Computed values

Within rev-vdW-DF2, a sheet of In₂SeTe (space group Cm) (2-layer stack) is found to have a theoretical band gap of 0.8 eV.